Q: What does transition-state theory on ωB97M-V//r2SCAN+rVV10 give for the reaction MoH2(C5H5)* + H2 → MoH3(C5H5)* + H* (with that H on an atom that held the fragment) on hydroxylated monoclinic ZrO2(-111), with 4.5 bridging OH per nm², carrying the product of O-H* + MoCp2H2 → O-MoH2(C5H5)* + CpH (1.33 nm² periodic slab, gas held at 10 Pa) (remark: not checked against measurements; a higher saddle may lie on the way; an unconfirmed saddle; from a constrained structure, not a true saddle)?
A: The Arrhenius activation energy at 250 °C, relative to the adsorbed state is 0.48 eV, the log10 of the rate constant from the adsorbed state in s⁻¹ at 250 °C is 6.6, the common logarithm of the rate coefficient for the reverse process (per second) at 250 °C is 1.9 and the log10(forward TOF / s⁻¹) at 250 °C, without the back reaction is -1.0.

Task: estimate the transition-state theory on optB88-vdW//r2SCAN+rVV10 result for the reaction Ru(tmm)(CO)3 → Ru(tmm)(CO)2* + CO (Ru(tmm)(CO)3 = tricarbonyl(trimethylenemethane)ruthenium) at a full inhibitor layer of aniline (bound by aniline → C6H6N* + H*; 2.7 per nm²), less one molecule per cell, on bare a-Al$_{2}$O$_{3}$ (1.11 nm² periodic slab, gas held at 10 Pa) (remark: not checked against measurements; an unconfirmed saddle; one patch of a glass that a learned potential made; with estimated vibrations).
Answer: log10 of net reaction events per site per second at 150 °C, disregarding competing reactions -10.0, log10 of net reaction events per site per second at 250 °C, disregarding competing reactions -7.9 and log10 of net reaction events per site per second at 350 °C, disregarding competing reactions -6.6

Q: What does transition-state theory on rev-vdW-DF2//r2SCAN+rVV10 give for tetrakis(dimethylamido)hafnium adsorbed on a full inhibitor layer of butanal (bound by butanal → C4H7O* + ½ H2; 5.4 per nm²) on clean Pt(111) surface (1.67 nm² periodic slab, gas held at 10 Pa) (remark: not checked against measurements; the reference layer relaxed to a lower form; with estimated vibrations)?
A: The log10(θ) at adsorption-desorption equilibrium for the intact molecule, 250 °C, reactions ignored is -11.0.

Q: What does transition-state theory on rev-vdW-DF2//r2SCAN+rVV10 give for (diisopropylamino)silane adsorbed on a full inhibitor layer of aniline (bound by aniline → C6H6N* + ½ H2; 2.7 per nm²) on clean W(110) surface (1.48 nm² periodic slab, gas held at 10 Pa) (remark: not checked against measurements; the inhibitors move aside, over an unknown barrier; with estimated vibrations)?
A: The log10(θ) at adsorption-desorption equilibrium for the intact molecule, 250 °C, reactions ignored is -0.5.

Q: What does rev-vdW-DF2//r2SCAN+rVV10 give for the reaction [C8H17S]* + HfCp(NMe2)3 → NMe2* + [C8H17S]Hf(C5H5)(NMe2)2 (HfCp(NMe2)3 = (cyclopentadienyl)tris(dimethylamido)hafnium) at a full inhibitor layer of 1-octanethiol (bound by OctSH + OH* → C8H17S* + H2O; 4.2 per nm²), less one molecule per cell, on a-HfO$_{2}$ with an OH site density of 6.7 sites/nm² (lateral cell area: 1.19 nm²) (remark: not checked against measurements; from a constrained structure, not a true saddle; one patch of a glass that a learned potential made)?
A: The TS energy relative to separated reactants is 0.60 eV and the reaction barrier from the adsorbed state is 1.37 eV.

Q: What does transition-state theory on rev-vdW-DF2//r2SCAN+rVV10 give for bis(1-dimethylamino-2-propoxo)nickel adsorbed on clean Ru(0001) surface (1.57 nm² periodic slab, gas held at 10 Pa) (remark: this method missed its lab check on desorption; the adsorbed molecule has a nearly broken bond)?
A: The log10(θ) at adsorption-desorption equilibrium for the intact molecule, 250 °C, reactions ignored is 0.0.

Q: What does r2SCAN+rVV10 give for the reaction O-[C3H9Si]* + Mn(iPr-amd)2 → O-Mn(iPr-amd)* + [C3H9Si]iPr-amd (Mn(iPr-amd)2 = bis(N,N'-diisopropylacetamidinato)manganese) at a full inhibitor layer of (dimethylamino)trimethylsilane (bound by SiMe3(NMe2) + H* → SiC3H9* + C2H7N; 0.7 per nm²) on methyl-terminated amorphous SiO$_{2}$ with residual OH (2.8 Si-CH$_{3}$ and 1.4 OH per nm²), a model of SiOCH (lateral cell area: 1.45 nm²) (remark: one patch of a glass that a learned potential made; the slab may have a lower form)?
A: The net Bader charge of the reacting O atom at the TS is -1.67 e, the net Bader charge of the reacting Si atom at the TS is 2.99 e, the net Bader charge of the reacting Mn atom at the TS is 1.41 e and the net Bader charge of the reacting N atom at the TS is -1.30 e.

Q: What does transition-state theory on r2SCAN+rVV10 give for (ethylcyclopentadienyl)(pyrrolyl)ruthenium adsorbed on a full inhibitor layer of aniline (bound by aniline → C6H6N* + ½ H2; 4.5 per nm²) on clean TiN(100) (1.78 nm² periodic slab, gas held at 10 Pa) (remark: not checked against measurements; its electronic state is in doubt; with estimated vibrations)?
A: The log10(θ) at adsorption-desorption equilibrium for the intact molecule, 250 °C, reactions ignored is -8.9.

Task: estimate the transition-state theory on rev-vdW-DF2//r2SCAN+rVV10 result for the reaction [C4H9S]* + MoCl5 → Cl* + [C4H9S]MoCl4 at a full inhibitor layer of butanethiol (bound by BuSH → C4H9S* + ½ H2; 5.0 per nm²) on Mo(110), with half a layer of O in threefold hollows (2×1) (1.82 nm² cell, gas at 10 Pa) (remark: not checked against measurements; an unconfirmed saddle; each molecule is taken to wait as the bound ion; the adsorbed precursor is ionized, so this holds only at about one per cell; with estimated vibrations).
Answer: Arrhenius activation energy at 400 °C, relative to the adsorbed state 1.70 eV and log10 of the rate constant from the adsorbed state in s⁻¹ at 400 °C -0.3

Task: estimate the HSE06-D3(BJ)//r2SCAN+rVV10 result for MoO2Cl2 adsorbed on a full inhibitor layer of butanethiol (bound by BuSH + OH* → C4H9S* + H2O; 5.8 per nm²) on hydroxylated (0001) face of hexagonal La$_{2}$O$_{3}$ at an areal OH density of 10.0 nm⁻² (lateral cell area: 1.20 nm²) (remark: not checked against measurements; the slab has a lower form; the surface has many forms, and lower ones may exist).
Answer: energy change on adsorption of the intact molecule (negative if bound) -0.35 eV

Task: estimate the HSE06-D3(BJ)//r2SCAN+rVV10 result for H2 adsorbed on amorphous Si3N4 with 4.3 NH2 and 4.3 NH per nm², carrying the product of N-H* + Ru(acac)3 → N-Ru(acac)2* + Hacac (lateral cell area: 2.33 nm²) (remark: not checked against measurements; one patch of a glass that a learned potential made; the slab has a lower form).
Answer: energy change on adsorption of the intact molecule (negative if bound) -0.10 eV

Task: estimate the transition-state theory on optB88-vdW//r2SCAN+rVV10 result for the reaction Mo(PhEt)2 → C16H19Mo* + H* (by C-H scission; Mo(PhEt)2 = bis(ethylbenzene)molybdenum) on wurtzite CoO(0001) with 5.7 bridging OH per nm² (a model of cobalt's native oxide) (1.40 nm² cell, gas at 10 Pa) (remark: r2SCAN+rVV10 missed its lab check on sticking probabilities; a lower path may exist; a spin crossing wasn't calculated; a structure isn't fully relaxed; this method nearly closes the oxide's gap; with estimated vibrations).
Answer: log10 of the rate constant from the adsorbed state in s⁻¹ at 250 °C -1.0

Q: What does transition-state theory on optB88-vdW//r2SCAN+rVV10 give for the reaction Hf(NMe2)4 → Hf(NMe2)3* + NMe2* (Hf(NMe2)4 = tetrakis(dimethylamido)hafnium) at a full inhibitor layer of 1,3-diisopropylimidazol-2-ylidene (bound by IiPr → IiPr*; 1.3 per nm²) on clean Cu(111) surface (1.48 nm² periodic slab, gas held at 10 Pa) (remark: not checked against measurements; an unconfirmed saddle; the inhibitors move aside, over an unknown barrier; the product can fall back, so it assumes a further step that takes 1 s; with estimated vibrations)?
A: The log10 of net reaction events per site per second at 150 °C, disregarding competing reactions is -30.2, the log10 of net reaction events per site per second at 250 °C, disregarding competing reactions is -27.9 and the log10 of net reaction events per site per second at 350 °C, disregarding competing reactions is -26.4.

Q: What does r2SCAN+rVV10 give for MoO2Cl2 adsorbed on a full inhibitor layer of butanethiol (bound by BuSH + OH* → C4H9S* + H2O; 5.5 per nm²) on ZnO(0001) (wurtzite, hydroxylated, bridging OH 5.6/nm²) (lateral cell area: 1.44 nm²) (remark: not checked against measurements; the polar slab has an unscreened field)?
A: The energy change on adsorption of the intact molecule (negative if bound) is -0.33 eV.